Calculated properties

Formula; Symmetry; Case; Functional; Remark; Result
Co3Pd2Ni3; Pm; +2% biaxial strain in the (001) plane; PBE+D2; -; net magnetic moment μ 1.05 Bohr magnetons per atom
NiCu7In4; P-3m1; -; revTPSS; doubtful: it includes the strain energy of another functional's geometry; formation energy per atom 0.01 eV per atom
ScIn2GaO6; #146; -3.6% (0001) biaxial strain, out-of-plane dimension fixed; DFT (PBE); -; "E_strain 45.24 meV atom⁻¹; direction-averaged in-plane stress σ_ip (positive for tension) -18.05 GPa"
RbKVO3; Cmcm; -; PBE+U; -; "unit cell dimension a 6.403 Å; b-axis length 12.10 Å; unit cell dimension c 5.624 Å"
FeCo2NiSi8; P4/mmm; at 4 GPa; DFT (PBEsol); -; average volume per atom 12.4 Å³/atom
LaBiAl2O6; #164; -; DFT (PBE); -; electron effective mass m* 0.47 mₑ
SnSi3O8; #156; -; rigid-ion Morse (force field); -; average volume per atom 19.6 Å³/atom
L12 CoNi3; -; -; SevenNet-l3i5 (machine-learned potential); -; average volume per atom 10.8 Å³/atom